With DFT-r2SCAN, we obtain for ZrMn4Si2 in P42/mnm a V/N of 14.2 Å3/atom.
With phonons at Γ and the response to a field (r2SCAN+rVV10), we obtain for rhombohedral BiSbTeSe$_2$ in No. 160 an AMSET input static dielectric constant ε$_0$ of 76.5 and an effective polar optical phonon energy ħω_po of 20 meV.